Simulation summary

* Sr6YAl(BO3)6 (space group R-3, No. 148): r2SCANh calculated Eg^dir 6.70 eV, theoretical density 4.28 g cm⁻³, ΔE vs. competing phases -18 meV per atom
* Mg2Si2SbP3 (space group C2): DFT-r2SCAN BTE-calculated LTC along the a axis at 300 K using r2SCAN 12.87 W m⁻¹ K⁻¹, lattice thermal conductivity along the b axis at 300 K (BTE, r2SCAN) 11.97 W m⁻¹ K⁻¹, κL,c(300 K) from DFT (r2SCAN) + phonon BTE 14.31 W m⁻¹ K⁻¹, mean free path above which phonons carry half of the heat at 300 K (Boltzmann transport, r²SCAN) 190.7 nm, isotropic average of the lattice thermal conductivity tensor at 300 K without isotopic disorder (phonon Boltzmann equation, r2SCAN meta-GGA) 13.37 W m⁻¹ K⁻¹, proportion of heat-carrying phonon scattering due to four-phonon interactions in an r2SCAN BTE calculation at 300 K 6.4 %
* LaSnBi (space group Cmcm): the Boltzmann equation for a metal (r2SCAN, scaled by Ziman's formula, with PBEsol's spin-orbit correction) phonon-limited resistivity at 77 K from the Ziman formula (r2SCAN, including any spin-orbit correction) 7.84 uOhm cm
* MgBeTe2 (space group I-42d, No. 122): a thermal average over PBEsol's bands (fitted to HSE06's, with spin-orbit coupling) valence-band conductivity effective mass based on HSE06 bands 0.638 m_e